Simulation summary

Q: What does revTPSS give for anti-NiAs-type CrH?
A: The isotropic modulus of rigidity is 168 GPa, the isotropic Young's modulus is 417 GPa, the isotropic transverse contraction ratio is 0.239, the c$_{11}$ is 461 GPa, the c$_{12}$ is 178 GPa and the c$_{13}$ is 156 GPa.

Task: estimate the RPBE result for LiGaO2 in Pna21.
Answer: isotropic modulus of rigidity 46.5 GPa, isotropic Young's modulus 117 GPa, isotropic transverse contraction ratio 0.252, c$_{11}$ 156 GPa, c$_{12}$ 57.2 GPa and c$_{13}$ 41.1 GPa